Within DFT-r2SCAN, the (110) face of OsSb2O6 (C2/c) (remark: may be polar) is found to have a surface formation energy of 0.9 J/m².
The (11-20) surface of Ta9Ir2Cu (P-3c1) was studied in DFT-r2SCAN, where its surface formation energy equals 3.1 J/m².
Within DFT-r2SCAN, the (110) face of Sn2Ni4Lu (I4/mcm) (spin-unpolarized) is found to have a surface formation energy of 1.6 J/m².
Within DFT-r2SCAN, the (11-23) face of RuFe3Y2 (R-3m) is found to have a surface formation energy of 1.6 J/m².
The (102) face of chalcopyrite magnesium silicon nitride (I-42d) was studied in DFT-r2SCAN, where its surface formation energy equals 2.4 J/m².
The (102) face of Be4P2S (I-4m2) was studied in DFT-r2SCAN (remark: may be polar), where its surface formation energy equals 0.8 J/m².
Within DFT-r2SCAN, the (10-10) surface of VS (P63/mmc) is found to have a surface formation energy of 1.2 J/m².
The (100) surface of HB3O5 (P21) was studied in DFT-r2SCAN, where its surface formation energy equals 0.4 J/m².
Within DFT-PBEsol, the (0001) face of Ru3V2Sb (P-3m1) is found to have a surface formation energy of 1.2 J/m².
The (10-10) surface of HfTi2Ni9 (P63/mmc) (no spin) was studied in DFT-r2SCAN, where its surface formation energy equals 2.5 J/m².
The (010) face of Al2MgSe4 (Pnma) was studied in r²SCAN+rVV10, where its surface formation energy equals 0.7 J/m².
Within DFT-r2SCAN, the (111) face of Cr3VSi8 (P4/mmm) is found to have a surface formation energy of 2.3 J/m².